the reaction of [In(OH)3(NH2)]⁻ with HCl in water to give [InCl(OH)3]⁻ and NH3 (pure water as a continuum only, non-dissociated solutes at 1 mol/L) was studied in LC-ωPBE-D3(BJ)/SMD//B3LYP-D4 (remark: checked against only a few measurements), where its Gibbs free energy of reaction at 25 °C equals -143.0 kJ mol⁻¹.
Within ωB97M-V/SMD//B3LYP-D4, the formation of GaFCl2(H2O) and SbH3 from HF and GaCl2(SbH2)(H2O) in aqueous solution (pure water as a continuum only, non-dissociated solutes at 1 mol/L) (remark: checked against only a few measurements; the continuum hydrates HF too weakly) is found to have a Gibbs free energy of reaction at 25 °C of -25.1 kJ mol⁻¹ and an electronic reaction energy of -12.1 kJ mol⁻¹.
Within ωB97M-V/C-PCM//B3LYP-D4, the aqueous reaction Si(NH2)3(NHSiH3) + H3PO4 → SiH3(NH2) + Si(NH2)3(OP(O)(OH)2) (undissociated molecules at 1 mol/L in pure water, no explicit solvent) (remark: checked against only a few measurements) is found to have a Gibbs free energy of reaction at 25 °C of -64.8 kJ mol⁻¹.
Within PBE0-D3(BJ)/SMD//B3LYP-D4, the aqueous reaction H2O + H6O5Si3 (SMILES O[Si]1(O)O[SiH2]O[SiH2]O1) → Si(OH)3(OSiH2OSiH2OH) (undissociated molecules at 1 mol/L in pure water, no explicit solvent) (remark: checked against only a few measurements) is found to have a Gibbs free energy of reaction at 25 °C of 10.5 kJ mol⁻¹.
the formation of H2O and GeH2(GeH3)(OGeH3) from H2O2 and GeH2(GeH3)2 in aqueous solution (pure water as a continuum only, non-dissociated solutes at 1 mol/L) was studied in ωB97M-V/SMD//B3LYP-D4 (remark: checked against only a few measurements), where its Gibbs free energy of reaction at 25 °C equals -341.5 kJ mol⁻¹ and its electronic reaction energy equals -354.6 kJ mol⁻¹.
the formation of SiHF(OH)(SiH3) and SiH4 from SiHF(SiH3)2 and H2O in aqueous solution (pure water as a continuum only, non-dissociated solutes at 1 mol/L) was studied in r2SCAN-D4/SMD//B3LYP-D4 (remark: checked against only a few measurements), where its Gibbs free energy of reaction at 25 °C equals -105.7 kJ mol⁻¹.
Within r2SCAN-D4/SMD//B3LYP-D4, the aqueous reaction HCl + In(OH)2(PH2)(H2O) → PH3 + InCl(OH)2(H2O) (undissociated molecules at 1 mol/L in pure water, no explicit solvent) (remark: checked against only a few measurements) is found to have a Gibbs free energy of reaction at 25 °C of -64.4 kJ mol⁻¹.
the aqueous reaction SiH2F(GeH3) + H2O2 → SiH2F(OGeH3) + H2O (undissociated molecules at 1 mol/L in pure water, no explicit solvent) was studied in ωB97M-V/C-PCM//B3LYP-D4 (remark: checked against only a few measurements), where its Gibbs free energy of reaction at 25 °C equals -462.4 kJ mol⁻¹.
the formation of Si(OH)(NH2)3 and Si(OH)3(NH2) from Si(NH2)3(NHSi(OH)3) and H2O in aqueous solution (pure water as a continuum only, non-dissociated solutes at 1 mol/L) was studied in DLPNO-CCSD(T)/CBS//B3LYP-D4 plus ωB97M-V/SMD solvation (remark: checked against only a few measurements), where its Gibbs free energy of reaction at 25 °C equals -38.3 kJ mol⁻¹.
Within PBE0-D3(BJ)/SMD//B3LYP-D4, the aqueous reaction H2O2 + H16Si10 (SMILES [SiH2]1[SiH]2[SiH2][SiH]3[SiH2][SiH]1[SiH2][SiH]([SiH2]2)[SiH2]3) → H2O + H16OSi10 (SMILES O[SiH]1[SiH]2[SiH2][SiH]3[SiH2][SiH]([SiH2]2)[SiH2][SiH]1[SiH2]3) (pure water as a continuum only, non-dissociated solutes at 1 mol/L) (remark: checked against only a few measurements) is found to have a Gibbs free energy of reaction at 25 °C of -395.0 kJ mol⁻¹.
the formation of Ge(OH)4 and SH(GeH3) from H2O and Ge(OH)3(SGeH3) in aqueous solution (pure water as a continuum only, non-dissociated solutes at 1 mol/L) was studied in DLPNO-CCSD(T)/CBS//B3LYP-D4 plus ωB97M-V/SMD solvation (remark: checked against only a few measurements), where its Gibbs free energy of reaction at 25 °C equals 3.5 kJ mol⁻¹.
Within ωB97M-V/C-PCM//B3LYP-D4, the solution-phase reaction H2O + Al(OH)2(OAlF2(H2O))(H2O) → AlF2(OH)(H2O) + Al(OH)3(H2O) (H2O solvent) (pure water as a continuum only, non-dissociated solutes at 1 mol/L) (remark: checked against only a few measurements) is found to have a Gibbs free energy of reaction at 25 °C of 44.2 kJ mol⁻¹.
the formation of H2O and SiF2(OH)2 from H2O2 and SiHF2(OH) in aqueous solution (pure water as a continuum only, non-dissociated solutes at 1 mol/L) was studied in LC-ωPBE-D3(BJ)/SMD//B3LYP-D4 (remark: checked against only a few measurements), where its Gibbs free energy of reaction at 25 °C equals -444.1 kJ mol⁻¹.
the aqueous reaction HBr + Si(OH)3(OAl(OH)2(H2O)) → Si(OH)4 + AlBr(OH)2(H2O) (undissociated molecules at 1 mol/L in pure water, no explicit solvent) was studied in ωB97M-V/C-PCM//B3LYP-D4 (remark: checked against only a few measurements), where its Gibbs free energy of reaction at 25 °C equals -10.6 kJ mol⁻¹.
the solution reaction H2O + P(O)(OH)2(OB(OH)2) → H3PO4 + B(OH)3 (solvent: water) (pure water as a continuum only, non-dissociated solutes at 1 mol/L) was studied in ωB97M-V/C-PCM//B3LYP-D4 (remark: checked against only a few measurements), where its Gibbs free energy of reaction at 25 °C equals -17.5 kJ mol⁻¹.
Within DLPNO-CCSD(T)/CBS//B3LYP-D4 plus ωB97M-V/SMD solvation, the aqueous reaction Si(OH)2(CH3)(OSiH3) + HF → SiF(OH)2(CH3) + SiH3(OH) (undissociated molecules at 1 mol/L in pure water, no explicit solvent) (remark: checked against only a few measurements; the continuum hydrates HF too weakly) is found to have a Gibbs free energy of reaction at 25 °C of -32.4 kJ mol⁻¹.
Within DLPNO-CCSD(T)/CBS//B3LYP-D4 plus ωB97M-V/SMD solvation, the aqueous reaction H2O + [P(O)2(OH)(OP(O)(OH)2)]⁻ → H3PO4 + [P(O)2(OH)2]⁻ (pure water as a continuum only, non-dissociated solutes at 1 mol/L) (remark: checked against only a few measurements) is found to have a Gibbs free energy of reaction at 25 °C of 1.3 kJ mol⁻¹.
the solution reaction H2O + Si(OH)3(OBF(OH)) → BF(OH)2 + Si(OH)4 (solvent: water) (pure water as a continuum only, non-dissociated solutes at 1 mol/L) was studied in ωB97M-V/C-PCM//B3LYP-D4 (remark: checked against only a few measurements), where its Gibbs free energy of reaction at 25 °C equals -7.7 kJ mol⁻¹.
the formation of Si(NH2)(OSiH3)3 and H2 from NH3 and SiH(OSiH3)3 in aqueous solution (pure water as a continuum only, non-dissociated solutes at 1 mol/L) was studied in DLPNO-CCSD(T)/CBS//B3LYP-D4 plus ωB97M-V/SMD solvation (remark: checked against only a few measurements), where its Gibbs free energy of reaction at 25 °C equals -38.8 kJ mol⁻¹.
Within PBE0-D3(BJ)/SMD//B3LYP-D4, the formation of SiF3(NH2) and SiH3(OH) from SiF3(OSiH3) and NH3 in aqueous solution (pure water as a continuum only, non-dissociated solutes at 1 mol/L) (remark: checked against only a few measurements) is found to have a Gibbs free energy of reaction at 25 °C of 31.0 kJ mol⁻¹.
the aqueous reaction H2O2 + Si(OH)3(OSi(OH)3) → Si(OH)3(OOH) + Si(OH)4 (undissociated molecules at 1 mol/L in pure water, no explicit solvent) was studied in ωB97M-V/C-PCM//B3LYP-D4 (remark: checked against only a few measurements), where its Gibbs free energy of reaction at 25 °C equals 23.8 kJ mol⁻¹.
Within r2SCAN-D4/SMD//B3LYP-D4, the formation of Si(OH)3(OOH) and SiH3(OH) from H2O2 and Si(OH)3(OSiH3) in aqueous solution (pure water as a continuum only, non-dissociated solutes at 1 mol/L) (remark: checked against only a few measurements) is found to have a Gibbs free energy of reaction at 25 °C of 25.7 kJ mol⁻¹.
Within r2SCAN-D4/SMD//B3LYP-D4, the formation of Si(ONH2)(SiH3)3 and H2 from NH2OH and SiH(SiH3)3 in aqueous solution (pure water as a continuum only, non-dissociated solutes at 1 mol/L) (remark: checked against only a few measurements) is found to have a Gibbs free energy of reaction at 25 °C of -34.8 kJ mol⁻¹.
Within ωB97M-V/SMD//B3LYP-D4, the formation of H2O and Si(OH)(SiH3)3 from H2O2 and SiH(SiH3)3 in aqueous solution (pure water as a continuum only, non-dissociated solutes at 1 mol/L) (remark: checked against only a few measurements) is found to have a Gibbs free energy of reaction at 25 °C of -391.8 kJ mol⁻¹ and an electronic reaction energy of -408.0 kJ mol⁻¹.